Calculated properties

At the rev-vdW-DF2 level, the surface step SiClCH3* → CH3* + SiCl* on molybdenum/silicon-terminated tetragonal MoSi2(110) shows a TS C···Si distance (bond cleavage) of 2.45 angstrom, an imaginary frequency of the transition state (magnitude, rigid slab) of 225 cm-1, a Bader charge on the adsorbate in the transition state (net) of -0.57 e and a ZPE difference between transition state and initial state of -0.03 eV.

At the r²SCAN+rVV10 level, the reaction SiH3* → SiH2* + H* (decomposition of an adsorbed fragment; the group's H moves to a surface C atom that is two bonds from its site) at two neighbouring top atoms (C-SiH3 and bare C) on otherwise H-covered diamond(111) (0.88 nm² cell) (remark: its k-points omit Γ, so the gap may be too wide) shows a highest occupied level of the slab relative to the vacuum level before the reaction of -4.31 eV and an energy of the slab's lowest unoccupied state relative to the vacuum level before reaction of -2.05 eV.

According to ωB97X-D3(BJ), gaseous RuH(CH2CHCHCH2)(CH3)(CO)2 (remark: a species has a lower, rearranged form) has a total dipole moment of 2.15 D.

According to r2SCAN, Be-doped AlSb (F-43m, 2.7×10²⁰ cm⁻³, 1.56% of Al sites substituted) (ordered neutral dopants, r2SCAN+rVV10 lattice parameters of the pristine host, spin-orbit coupling neglected) (remark: not checked against measurements) has an EV − EF (undoped host with the same number of holes in jellium) of 0.110 eV.

At the LDA level, neodymium-doped wurtzite GaN (25% of cation sites) (zero stress, single Ga36Nd12N48 SQS, lowest-energy unconstrained switching path found, 48 f.u. reversed) (remark: not checked against measurements; the saddle is unconfirmed) shows an activation barrier for ferroelectric switching of 73.8 meV per formula unit.

At the rev-vdW-DF2 level, Pt adatom on monolayer WS2, biaxial tensile strain ε = 3%, single-adatom limit (remark: the same calculation in r2SCAN+rVV10 missed its lab check on barriers) shows a lowest hopping diffusion barrier of 0.648 eV.

At the HSE06 level, the (Mg_Hf + W_Hf) complex in ordered Hf0.5Zr0.5O2 in Pc, no. 7 (polar orthorhombic phase, Hf and Zr in alternate (001) planes, charge -1, spin 1/2, about C1 symmetry, nucleus: W with 7 O at 1.92 to 2.27 Å, part of the defect and with the most spin) (remark: transition-metal guests' couplings missed their lab check; much of the isotropic part may be the PAW potential's error; the PAW potential made test molecules' isotropic parts too large; the orbital term is left out, and may be large; the isotropic part lacks core polarization; in a test radical the isotropic part was over 25% off the all-electron value) shows a tungsten-183 principal hyperfine parameter of least magnitude of -133 MHz, a tungsten-183 principal hyperfine parameter (middle by magnitude) of -152 MHz and a largest-magnitude principal value of the ¹⁸³W hyperfine tensor of -250 MHz.

According to r2SCAN, a Ga atom (bonded to 5 O; 3.51 Å from the defect) at interstitial H (charge -1; as a hydroxyl; nearest metals Ga at 2.3 Å, Ga at 2.6 Å, In at 2.7 Å, Ga at 2.8 Å and Ga at 3.1 Å) in amorphous In-Ga oxide (In:Ga = 1:5) (remark: such values missed their lab check; a learned potential made the glass; metals trap two of the electrons, and in HSE06 such forms are almost never as stable as charge +1) has a ⁷¹Ga quadrupolar coupling constant C_Q of -10.7 MHz and an asymmetry ηQ of the quadrupole coupling tensor of 0.71.

At the PBEsol level, the band of the Si-O stretch of OH bonded to Si (mixed with the bend of OH bonded to Si; motion of the slab's own bonds; 5 modes per cell) at the reacting site before the step O-H* + Ru(EtCp)(dmpd) → O-Ru(dmpd)* + EtCpH (dmpd = 2,4-dimethylpentadienyl) on α-cristobalite SiO2(101) with 4.9 single silanols per nm² (1.6 nm² cell) (remark: not checked against measurements) shows a per-cell infrared absorption intensity for light polarized normal to the surface of 300 km/mol.

According to RPBE//r²SCAN+rVV10, the removal of one surface atom as GeH(g) on (2×1)-reconstructed Si0.5Ge0.5(100) surface with every dimer atom capped by a single H, after adsorbing 13.1 × 10¹⁴ O atoms/cm² (1.23 nm^2 surface supercell) (remark: not checked against measurements; a rebuilt layer, which a real surface needn't reach; an upper bound; one random arrangement of the alloy) has an E_rem, lowest value among the sites found, any ligands sourced from the surface of 2.33 eV.

At the PBE0-D3(BJ)/SMD//B3LYP-D4 level, the aqueous cleavage of the Si-O bond of Si(OH)3-OZr(OH)3 (a cluster model of a silicate of Zr) by H3PO4 (3 further explicit waters, etchant at 1 mol/L, associative path) (remark: this method missed its lab check; includes the metal's uptake of water; the metal may hold too few waters; forms with a further bridge, which can be much lower, were left out) shows a ΔGPC relative to isolated reactants (T = 25 °C) of -26.7 kJ/mol.

According to HSE06, V_O–2F complex near the interface of a-SiO2 on a-InGaZnO4 (distance from interface 1 into the amorphous SiO2: 5.6 Å) (remark: one site in one model; a lower state of another sort isn't counted; the defect moves or rebonds away from this site; not checked against measurements) has a BE (positive if bound) vs. 2 separate interstitial F 3.8 Å into a-SiO2, EF set at the a-InGaZnO4 VBM of 4.22 eV.

According to LAK ΔSCF on r²SCAN geometries, a Ga atom (with a share of the trapped electrons; neighbours O at 1.91, 1.92 and 2.02 Å; nearest metal Zn at 2.54 Å; 1.55 Å from the defect) at an O vacancy with one H 2.7 Å away (charge -1; as H on metal; the missing O was bonded to 1 In, 1 Ga and 1 Zn; the metals nearest to the vacant site are Ga at 1.6 Å, Zn at 1.7 Å, In at 2.3 Å, Zn at 3.2 Å and Zn at 3.7 Å) in amorphous In-Ga-Zn oxide (In:Ga:Zn = 5:1:6) (remark: not checked against measurements; a learned potential made the glass; it may ionize in a larger cell; metals trap two of the electrons, and in HSE06 such forms are almost never as stable as charge +1; without the cell's charged background, about 0.2 eV higher per unit of positive charge) has a Ga 2p binding energy relative to the average for gallium in the defect-free film of -0.54 eV.

According to LAK on r²SCAN geometries, an O atom (bonded to 1 Ga and 3 Zn; 3.46 Å from the defect) at interstitial H (charge +1; as a hydroxyl; nearest metals Zn at 2.4 Å, Ga at 2.5 Å, Zn at 2.6 Å, Zn at 2.6 Å and Zn at 2.8 Å) in a-GaZnO (Ga:Zn = 1:5) (remark: such values missed their lab check; a learned potential made the glass; includes a lasting rearrangement of the glass) has a C_Q(¹⁷O) of 2.64 MHz.

At the r²SCAN on HSE06 geometries level, the (B_Si + Ni_i) complex in diamond cubic elemental silicon (charge 0, spin 1/2, about Cs symmetry, nucleus: Si with 4 Si at 2.36 to 2.44 Å and 1 Ni at 2.44 Å, 2.44 Å from the atom with the most spin, mean of 2 alike) (remark: another electronic state than HSE06's; the isotropic part lacks core polarization) shows an isotropic HFCC of ²⁹Si of -11.5 MHz and an anisotropic part b of the silicon-29 hyperfine interaction (where A∥ = a + 2b) of -5.09 MHz.

At the HSE06 level, V_O defect in the interface region of SiO2 on Si(001) (located in Si, interface 1 at a distance of 0.3 Å) (remark: one site in one model; one charge is only metastable; includes a wider rearrangement of the stack; its rebonding leaves an atom further out short of a bond; this method missed its lab check) shows a defect level (+2/0) above EV of silicon of -1.36 eV.

At the r²SCAN ΔSCF level, Zn on Cu's site next to Zn on Cu's site in Cu2O in Pn-3m (charge 0, atom: Zn with 2 O at 1.96 Å and 1 Zn at 2.34 Å, part of the defect) (remark: such values missed their lab check, which had only other elements; less sure, as charge may have moved towards the hole) shows a Zn 2p core-level binding energy shift relative to substitutional Zn on the Cu site in charge state +1 of -1.46 eV and a core-hole screening contribution to the Zn 2p binding-energy shift with respect to substitutional Zn_Cu with charge +1 of 0.10 eV.

At the r2SCAN level, the (F_O + Hf_Al) complex in α-aluminum(III) oxide (minimum-energy configuration at every charge state) (remark: the supercell may bias an open shell's anisotropy; not checked against measurements) shows a strain derivative of the defect formation energy, dE_f/dε, for biaxial tension in the (001) plane, q = -1, EF at the VBM of -514 meV/%, a minimum ∂E_form/∂ε over orientations, uniaxial tension along [100] with lateral relaxation, charge state -1, Fermi level at Ev of -215 meV/% and a max ∂E_form/∂ε for [100] uniaxial stress, tension positive, maximum taken over orientations, charge state q = -1, εF = VBM of -120 meV/%.

At the r²SCAN-D4//ωB97X-D3(BJ) level, the encounter complex of the gas-phase protolysis WOF4 + (CH3)2NNH2 → WO(CH3N(CH3)NH)F3 + HF (spin multiplicity 1) (remark: not checked against measurements) shows a relative enthalpy at 298 K (vs. separated reactants) of -105.3 kJ/mol.

At the B2GP-PLYP-D3(BJ)//ωB97X-D3(BJ) level, the gas-phase dissociative ionization e⁻ + Hf(NMe2)3 → Hf(NMe2)2 + NMe2⁺ (rearranged) + 2 e⁻ (remark: not checked against measurements) shows a thermochemical threshold at 0 K of 9.52 eV.

According to HSE06 on r²SCAN geometries, an H atom (neighbours Ga at 1.82 Å (which has 4 O), In at 1.88 Å (5 O); nearest O at 2.37 and 2.42 Å; H at 1.58 Å) at an O vacancy with two H 3.6 and 3.9 Å away (charge +2; as one H on metal and a hydroxyl; the missing O was bonded to 1 In and 3 Zn; the metals nearest to the vacant site are Zn at 1.7 Å, Zn at 2.2 Å, Zn at 2.2 Å, In at 2.5 Å and Zn at 3.0 Å) in amorphous In-Ga-Zn oxide (In:Ga:Zn = 2:1:3) (remark: such values missed their lab check, which had only other elements; a learned potential made the glass) has a ²H C_Q of 0.068 MHz and an asymmetry ηQ of the quadrupole coupling tensor of 0.28.

According to HSE06 on r²SCAN geometries, an O atom (bonded to 3 In and 1 Zn; 2.83 Å from the defect) at an O vacancy (charge 0; the missing O was bonded to 2 In, 1 Ga and 1 Zn; nearest metals Zn at 1.7 Å, Ga at 1.7 Å, In at 2.4 Å, In at 2.4 Å and Ga at 3.3 Å) in amorphous In-Ga-Zn-O (In:Ga:Zn = 4:1:1) (remark: such values missed their lab check; a learned potential made the glass) has a C_Q(¹⁷O) of 4.33 MHz.

According to r²SCAN on r²SCAN+rVV10 geometries, a C atom (in C8H13Pt; bonded to 3 H and Pt; one of 2 alike) of reacted Pt(MeCp)Me3 (split into C8H13Pt (on Ge) and CH3 (on Ge)) on clean Ge(100)-p(2×2) with buckled dimers (at a coverage of 0.78/nm²) (remark: other products may be lower) has a ground-state Bader charge of C of -0.17 e, a Bader charge of C with the core hole (hole charge included) of -1.07 e, an adsorbate Bader electron gain in the core-hole state (overstates charge transfer) of 0.22 and an initial-state C 1s CLS range over like atoms (max − min) of 0.10 eV.

At the PBEsol ΔSCF on r²SCAN+rVV10 geometries level, a surface In atom (bonded to 5 O, and to O of the adsorbate; 1.2 Å below the adsorbate-free surface's top heavy atom; one of 2 alike) beside intact adsorbed hexafluoroacetylacetone (enol) on bare bixbyite In2O3(111) (coverage 0.56 per nm²) (remark: its lab check passed, but had no case like this) shows a ΔBE(In 3d5/2) vs. the substrate peak of 0.12 eV.

According to HSE06 on r²SCAN geometries, an H atom (of a hydroxyl; nearest O at 0.973 and 2.11 Å; its O has Ga at 1.89 Å (which has 4 O), Ga at 1.92 Å (4 O)) at interstitial H (charge +1; as a hydroxyl; nearest metals Ga at 2.4 Å, Ga at 2.5 Å, Ga at 2.7 Å, Ga at 3.0 Å and Ga at 3.5 Å) in Ga2O3 (amorphous) (remark: such values missed their lab check, which had only other elements; a learned potential made the glass; includes a lasting rearrangement of the glass) has a ²H C_Q of 0.272 MHz and an asymmetry ηQ of the quadrupole coupling tensor of 0.08.

According to RPBE, indium mononitride (InN) in P6_3mc, no. 186 (wurtzite-type, stretched along [2-1-10] with transverse and shear stresses relaxed to zero) (remark: not checked against measurements) has an ε_eng at peak tensile stress of 22.5 %.

According to HSE06, the (P_Si + O_i) complex in beta-trisilicon tetranitride (M_tot = 1 μ_B at q = -2, M_tot = 0 μ_B at q = -3, metastable state at q = -3) (remark: one charge is never the lowest (negative U); one vibration describes it poorly; such barriers missed their lab check, and real ones can be far lower) has a classical activation energy for electron capture at charge -2, from the CC diagram of 0.74 eV, a Marcus barrier for electron capture in charge state -2 of 0.06 eV and a Marcus barrier for hole capture in charge state -3 of 0.80 eV.

At the DLPNO-CCSD(T)/CBS//B3LYP-D4 plus ωB97M-V/SMD solvation level, the BF2-OSi(OH)3 + F⁻ reaction in water (B-O cleavage, borosilicate glass cluster model) (plus 3 explicit H2O, etchant conc. 1 M, proceeding associatively) (remark: this method missed its lab check) shows a ΔG(INT) vs. separated reactants (adduct, 25 °C) of -42.9 kJ/mol.

According to harmonic transition-state theory on RPBE//rev-vdW-DF2, the reaction ZrCpCl3* + SiI3* → ZrCpCl2* + SiClI3* on Si-terminated ZrSi2(021) (axes c < a < b) (remark: the saddle has no imaginary mode on a rigid slab; close to its periodic image, so may depend on the cell's size; a lower path, on which other bonds change too, may exist) has a log10 of the forward rate constant in site⁻¹ s⁻¹ at 200 °C and unit coverages of -2.1, a log10 of the forward rate constant in site⁻¹ s⁻¹ at 300 °C and unit coverages of 0.4, a log10 of the forward rate constant in site⁻¹ s⁻¹ at 400 °C and unit coverages of 2.0 and a log10 of the reverse rate constant in s⁻¹ at 300 °C, per site at unit coverages of 6.1.

According to rev-vdW-DF2, TiI4(ads) → TiI3(ads) + I(ads) on Al-terminated Al3Ti(110), CH3-precovered at 7.1 nm⁻² (cell cross-section 1.4 nm^2) (remark: this method missed its lab check on clean surfaces' barriers; the layer has a lower arrangement that the search missed; the layer rearranges into a lower form than its reference; the search may have missed a lower arrangement of the layer; the layer is metastable; it binds differently on the clean surface) has a ΔETS relative to the clean surface (gas-phase reference for both) of 3.98 eV.

At the r²SCAN+rVV10 on r²SCAN geometries level, cleavage along the (311) plane of ruthenium monoaluminide (RuAl) in Pm-3m, no. 221 (interlayer spacing 0.45 Å at the cut, Ru termination on one face and Al on the other) (remark: not checked against measurements; r2SCAN probably overstates the clean faces' magnetism) shows an ideal work of separation to form two surfaces relaxed with (1×1) periodicity of 6.21 J/m2, an unrelaxed work of separation (both surfaces combined) of 6.56 J/m2 and a critical stress σc for rigid cleavage, estimated at the r²SCAN peak-stress opening of 37.6 GPa.

At the HSE06 level, monoclinic (P21/c) Hf0.5Zr0.5O2 with Al on 6.25% of cation sites and Cl on 3.12% of anion sites (0 GPa, Hf15Zr15Al2O62Cl2 quasirandom supercell, single configuration) (remark: not checked against measurements) shows a mean optical dielectric constant of 4.34.